DFT results

| formula | system | method | remark | harmonic wavenumber [cm-1] |
|---|---|---|---|---|
| H/Si(110) (H-capped everywhere but the reacting site) | band of the Si-H stretch of SiH bonded to Si (one mode per cell) at the reacting site after the step Si2H5* → SiH* + SiH4(g) (at two bonded surface atoms (Si-Si2H5 and Si-H)), 1.3 nm² cell | DFT (PBEsol) | the product may have lower forms | 2011 |
| α-cristobalite SiO2(101) with 4.9 single silanols per nm² | band of the antisymmetric Si-Cl stretch of Cl bonded to Si (mixed with the skeletal bend at Si bonded to C, two Cl and O; one mode per cell) at the reacting site after the step O-H* + Si(nPr)Cl3 → O-Si(nPr)Cl2* + HCl, 1.6 nm² cell | DFT (PBEsol) | such values missed their lab check in r2SCAN+rVV10; the product may have lower forms | 561 |